First-principles data

When missing oxygen atom in an amorphous InGaZnO4 network quenched at 270 K/ps (168-atom supercell, sample 8) is calculated with HSE06 (relaxed in HSE06) (remark: a learned potential made the glass; not checked against measurements; the RPA puts such levels lower in energy; corrected for the glass's own relaxation), the (+2/0) charge transition level below the conduction band minimum, between the most stable site of each charge state is -0.01 eV.